Calculated properties

We ran hybrid DFT (HSE06) on VNb₂CN₂ in Cm and found that its DOS near EF (about ±0.2 eV) is 0.409 states/eV per atom.
When Bi₂Mg₂Ca in P3̄m1 (under an applied pressure of 0.5 GPa) is calculated with DSH, the theoretical lowest direct bandgap is 1.095 eV.
We ran hybrid DFT (HSE06) on Au₂InSb in R3̄m and found that its V/N is 23.0 Å3/atom.
We ran DFT (r2SCAN) on Ni₄Pt₃Co in P4/mmm and found that its transverse wave speed cT in a polycrystalline solid is 2.483 km/s and its Debye temperature from elastic constants is 356.7 K.
When fluorite-type BaBr2 in Fm-3m is calculated with rVV10, the max. Γ phonon freq. (computed cell) is 121.0 cm-1.
We ran SevenNet-0 (machine-learned potential) on Pt₅W in P6̄2m (+2% [11̄00] uniaxial strain) and found that its wavenumber of the lowest-lying optical phonon at the Brillouin zone centre (negative if imaginary) is 62.70 cm-1.
We ran DFT (PBEsol) on TiAgCuFr₂S₄ in C222 (-2% [010] uniaxial strain) and found that its total (electronic + ionic) dielectric constant is 9.6.
When SnMgCa in P4/nmm is calculated with DFT (r2SCAN), the elastic stiffness c44 is 31.34 GPa, the isotropic Poisson ratio (VRH) is 0.207, the polycrystalline P-wave velocity is 4.807 km/s, the transverse wave speed cT in a polycrystalline solid is 2.921 km/s and the Debye temperature from elastic constants is 318.4 K.